| Formula | Symmetry | Case | Method | Remark | γ_surf [J/m^2] |
|---|---|---|---|---|---|
| W2Si3Ge | Amm2 | (010)-oriented surface, 6.9 Å thick film | PET-MAD-S 1.6 (machine-learned potential) | - | 2.03 |
| VTiO4 | I-4m2 | (100)-oriented surface, 3.7 Å thick film | PBE | doubtful: it includes the strain energy of another functional's geometry | 0.45 |
| La3ScGe3 | P-6m2 | (11-20) surface, 9.4 Å film | r2SCAN | - | 1.05 |
| ScInN2 | R-3m | (11-20) surface, 4.9 Å film | PET-OMat-S (machine-learned potential) | - | 2.04 |